Simulation summary

Formula & System & Functional & Length of the new Si-O bond in the product [Å] & Length of the new N-H bond in the product [Å] \\
\hline
β-Si3N4(0001) with 6.0 NH2 and 6.0 NH per nm² & etch step (*N)2(*NH)SiF + H2O(g) → (*N)2SiF(OH)···*NH2 (H2O adding across the Si-N back bond (to *NH); biaxially strained by -4%), 1.38 nm² cell & r2SCAN+rVV10 & 1.73 & 1.03 \\